DFT results

Task: estimate the r2SCAN result for an O atom (bonded to 2 In and 2 Zn; 2.89 Å from the defect) at an O vacancy holding two H (charge +2; as one H on metal and a hydroxyl; the missing O was bonded to 2 Ga and 1 Zn; nearest metals Ga at 1.8 Å, Zn at 1.9 Å, Ga at 2.4 Å, In at 2.8 Å and Zn at 3.6 Å) in a-InGaZnO4 obtained at a quenching rate of 270 K ps⁻¹ (remark: not checked against measurements; a learned potential made the glass; includes a lasting rearrangement of the glass; without the cell's charged background, about 0.2 eV higher per unit of positive charge; with the core hole its sign may differ).
Answer: initial-state O 1s binding-energy shift (relative to its element's mean in the defect-free film) 0.68 eV and initial-state O 1s binding-energy shift (relative to the same atom without the defect) 0.33 eV